DFT results

Within r2SCAN+rVV10, triclinic ClO$_{6}$TaTe$_{2}$ (P-1) (remark: without LO-TO splitting) is found to have a highest Γ-point phonon frequency of 997 cm-1. PbLuCuS3 (Cmcm) was studied in r²SCAN (remark: without LO-TO splitting), where its highest Γ-point phonon frequency equals 302 cm-1. Within HSE06, orthorhombic AsO$_{2}$ (arsenic dioxide) (Pnma) (remark: without LO-TO splitting) is found to have a highest Γ-point phonon frequency of 988 cm-1. Within r2SCAN+rVV10, cubic AsFr$_{2}$I$_{6}$Na (Fm-3m) (remark: without LO-TO splitting) is found to have a highest Γ-point phonon frequency of 168 cm-1. orthorhombic N$_{3}$NpSr (Ibam) was studied in r²SCAN (remark: without LO-TO splitting), where its highest Γ-point phonon frequency equals 838 cm-1. Within r2SCAN+rVV10, orthorhombic AgBr$_{2}$Cs (Cmcm) (remark: without LO-TO splitting) is found to have a highest Γ-point phonon frequency of 156 cm-1. Within r2SCAN+rVV10, InGaSe2 (Pmn21) (remark: without LO-TO splitting) is found to have a highest Γ-point phonon frequency of 271 cm-1. Within r²SCAN, cubic Lu$_{2}$Si$_{2}$O$_{7}$ (lutetium pyrosilicate) (Fd-3m) (remark: without LO-TO splitting) is found to have a highest Γ-point phonon frequency of 808 cm-1.